La2AgSi (P21/m), neutral Si interstitial, 32-atom cell, from the pure elements
functional: SevenNet-0 (machine-learned potential)
defect formation enthalpy ΔH_f: -0.19 eV